Computed values

According to HSE06, Ti on Hf's site next to a vacancy of O in HfO2 (Pca21) (charge -1, spin 1/2, on the O site with 4 Hf at a mean 2.18 Å, about C1 symmetry, nucleus: O with 3 Hf at 2.09 to 2.25 Å and 1 Ti at 2.13 Å, 2.13 Å from the atom with the most spin) (remark: the electron may be partly the host's own) has an isotropic part of the ¹⁷O hyperfine tensor of 1.47 MHz, an A_dip(¹⁷O) (A∥ = A_iso + 2A_dip) of -2.52 MHz, a nuclear quadrupole coupling constant of ¹⁷O of -1.23 MHz, a η of 0.58, a spin density integrated over the atom's Voronoi cell of 0.027 electrons and a p-projected spin magnetization within the atom's PAW sphere of 0.003 electrons.

At the r²SCAN on HSE06 geometries level, Sc on Zr's site in monoclinic ZrO2 (P21/c) (charge 0, spin 1/2, about C1 symmetry, nucleus: O with 3 Zr at 2.04 to 2.18 Å, 2.82 Å from the atom with the most spin) (remark: a lower, rearranged state exists; in a test radical the isotropic part was over 25% off the all-electron value) shows an isotropic part of the ¹⁷O hyperfine tensor of -9.54 MHz and an A_dip(¹⁷O) (A∥ = A_iso + 2A_dip) of -9.66 MHz.

At the r²SCAN on HSE06 geometries level, a defect pair of Si substituting for Al and Cl substituting for O in α-Al2O3 (charge -1, spin 1/2, about C1 symmetry, nucleus: O with 3 Al at 1.83 to 1.94 Å and 1 Si at 1.84 Å, 1.84 Å from the atom with the most spin) (remark: in a test radical the isotropic part was over 25% off the all-electron value) shows an isotropic part of the ¹⁷O hyperfine tensor of -61.1 MHz and an A_dip(¹⁷O) (A∥ = A_iso + 2A_dip) of -9.72 MHz.